Computed values

formula; space group; case; theory; remark; theoretical band gap [eV]; expt.
Ag2MgBa3 (110) surface; #123; 5.7 Å film; HISS; -; 0.00; -
CsLiCuAgBr4; C2; -; HSE06; -; 3.63; -
Mo2TaN3 (10-10) surface; #162; 12.9 Å film; HSEsol; -; 0.00; -
PtPdGe2S8; #12; -; rev-vdW-DF2; -; 0.22; -
bismuth dioxide (001) surface; #15; 14.6 Å film; PBEsol; -; 0.00; bulk BiO2 (monoclinic, C2/c): optical gap = 2.0 eV (powder, UV-Vis diffuse reflectance)
CoNbHfSi2 (010) surface; #12; 3.8 Å film; PBEsol; -; 0.00; -
ordered Si0.5Ge0.5 (001) surface; #69; 14.6 Å film, hydrogen-capped; HSE06; -; 1.04; Si0.5Ge0.5 (alloy, amorphous): optical gap = 1.43 eV (film, hydrogenated a-Si,Ge:H, about 50 at.% Ge, magnetron sputtered, Tauc plot)
SnCuAuAg (001) surface; #11; 10.4 Å film; r²SCAN; -; 0.00; -
AgSn2As3; Cc; -; PBEsol+D3(BJ); -; 0.00; -
InRh2Mg (110) surface; #225; 8.9 Å film; HSE06; -; 0.00; -
ScLuS2Br2; #25; isolated sheet, 2 layers; rVV10; -; 2.09; -
YScAuAg; F-43m; (110) surface, 9.8 Å film; mBEEF; -; 0.00; -
YScN2; I41/amd; (110) surface, 16.6 Å film; AM05; -; 0.37; -
AlAg4Au5 (110) surface; #123; 4.2 Å film; HSE06; -; 0.00; -
Ag2BeI4 (101) surface; #121; 5.6 Å film; HSE06; -; 3.98; -
Al2CoTi; -; (11-20)-oriented film, about 8 Å thick (on the ordered crystal's own axes); r²SCAN; -; 0.00; -
barium molybdate; #11; -; HISS+SOC; -; 6.53; BaMoO4 (scheelite, I41/a): optical gap = 4.3 eV (powder, solid-state synthesis at 900 C, crystallite size 154 nm, UV-Vis absorption)
Cd4O2TeSe; #82; -; SCAN+rVV10; doubtful: the gap is so narrow that the bands may be crossed or inverted; 0.10; -
Ta3Mo4; R-3m; (0001) surface, 13.0 Å film; r²SCAN; -; 0.00; -
AuKS2; #127; -; DD-PBE0; -; 2.23; -
Co2Ni; I4/mmm; (110) surface, 8.6 Å film; PBEsol; -; 0.00; -
BiNiTe (11-20) surface; #156; 16.0 Å film; HSE06; -; 0.00; -
MnMgP; #129; -; optB86b-vdW; -; 0.00; -
In3Al2LiS4Se4; #81; -; PBEsol0; -; 3.06; -